DFT results

Task: estimate the revPBE result for ZrTiN2 [R-3m].
Answer: formation energy -1.76 eV/atom

Experimentally, SiO2 (α quartz, P3121) has a formation enthalpy of -910 kJ/mol (298 K).
Task: estimate the PBE result for SiO2 [Cm].
Answer: formation energy -2.80 eV/atom

Task: estimate the PET-MAD-S 1.6 (machine-learned potential) result for Br1 Cl1 I1 Pb1 Rb1 [Pmmm, orthorhombic].
Answer: formation energy -1.49 eV/atom

Task: estimate the MACE-MPA-0 (machine-learned potential) result for Ni1 Pd1 [R-3m, rhombohedral].
Answer: formation energy 0.07 eV/atom

Q: What does PBE give for FeCoMn2 [F-43m]?
A: The formation energy is 0.07 eV/atom.

Task: estimate the r2SCAN result for Be2 Cd5 S7 [R3m, rhombohedral] (remark: doubtful: it includes the strain energy of another functional's geometry).
Answer: formation energy -0.79 eV/atom

Task: estimate the PBEsol result for TiTaAl6 [P4/mmm] (remark: doubtful: it includes the strain energy of another functional's geometry).
Answer: formation energy -0.37 eV/atom

Q: What does PBE give for Ga5Sb4Bi [R3m]?
A: The formation energy is -0.12 eV/atom.

Task: estimate the LDA result for Fe7 Ru1 [Im-3m, cubic].
Answer: formation energy 0.09 eV/atom

Q: What does PBE give for In2 Li1 Mg2 Sc3 [P-4m2, tetragonal]?
A: The formation energy is -0.28 eV/atom.

Task: estimate the SevenNet-l3i5 (machine-learned potential) result for Zr2TiN3 [Immm].
Answer: formation energy -1.68 eV/atom

Task: estimate the r2SCAN+rVV10 result for Zr<sub>3</sub>AlC<sub>2</sub> MAX phase (remark: doubtful: it includes the strain energy of another functional's geometry).
Answer: formation energy -0.90 eV/atom

Q: What does PBE+D2 give for In3 N4 Sc1 [P-43m, cubic] (remark: doubtful: it includes the strain energy of another functional's geometry)?
A: The formation energy is -0.39 eV/atom.

Q: What does PBE+D2 give for TiNb2N3 [P-3m1] (remark: doubtful: it includes the strain energy of another functional's geometry)?
A: The formation energy is -1.38 eV/atom.

Task: estimate the PET-OMat-S (machine-learned potential) result for Ti1 W4 [R-3m, rhombohedral].
Answer: formation energy -0.09 eV/atom

Q: What does rev-vdW-DF2 give for CaSnCdO3 [P4mm]?
A: The formation energy is -1.69 eV/atom.

When SiC (β, cubic, F-43m) is measured, the formation enthalpy is -65.3 kJ/mol (298 K).
Q: What does TPSS give for 21R-SiC (remark: doubtful: it includes the strain energy of another functional's geometry)?
A: The formation energy is -0.37 eV/atom.

Q: What does PBE give for C2 Cd1 Ga1 Mn6 [P4/mmm, tetragonal]?
A: The formation energy is -0.07 eV/atom.

Task: estimate the r2SCAN result for Sr2ZrTiO6 [Fm-3m] (remark: doubtful: it includes the strain energy of another functional's geometry).
Answer: formation energy -3.54 eV/atom

Task: estimate the PET-OMat-S (machine-learned potential) result for C1 N3 Nb3 V1 [Pmm2, orthorhombic].
Answer: formation energy -0.83 eV/atom

Task: estimate the PBEsol result for Al1 In2 P3 [I-4m2, tetragonal].
Answer: formation energy -0.32 eV/atom

Q: What does MACE-MPA-0 (machine-learned potential) give for Al1 Co1 Ni6 [P4/mmm, tetragonal]?
A: The formation energy is -0.20 eV/atom.

Experiment gives NiSi (Pnma) a formation enthalpy of -85.3 kJ/mol (298 K).
Q: What does r2SCAN give for B20 NiSi [P2<sub>1</sub>3, cubic] (remark: doubtful: it includes the strain energy of another functional's geometry)?
A: The formation energy is -0.35 eV/atom.

Q: What does PBE give for Cu2 Hf1 Zr1 [Pmma, orthorhombic]?
A: The formation energy is -0.13 eV/atom.

Q: What does MACE-MPA-0 (machine-learned potential) give for Ga1 In2 Sb3 [Cm, monoclinic]?
A: The formation energy is -0.13 eV/atom.

Task: estimate the AM05 result for Mg1 N2 Sn1 [R3m, rhombohedral].
Answer: formation energy -0.33 eV/atom

Q: What does r2SCAN give for Al1 Bi2 Cu1 Zn1 [Pmmm, orthorhombic]?
A: The formation energy is 0.34 eV/atom.

Experiment gives BN (phase not stated) a formation enthalpy of -254.4 kJ/mol (298 K).
Q: What does MS2 give for rock-salt BN (remark: doubtful: it includes the strain energy of another functional's geometry)?
A: The formation energy is 0.58 eV/atom.

Task: estimate the PBE+D3(BJ) result for B2 N1 P1 [P-4m2, tetragonal] (remark: doubtful: it includes the strain energy of another functional's geometry).
Answer: formation energy -0.36 eV/atom

Q: What does PBE give for Al1 La3 O6 [Cm, monoclinic] (remark: doubtful: it includes the strain energy of another functional's geometry)?
A: The formation energy is -3.28 eV/atom.

Task: estimate the rSCAN result for TiSiO4 [I-4] (remark: doubtful: it includes the strain energy of another functional's geometry).
Answer: formation energy -3.12 eV/atom

Q: What does LDA give for Ba1 O6 Pb2 Sr1 [P4/mmm, tetragonal]?
A: The formation energy is -1.98 eV/atom.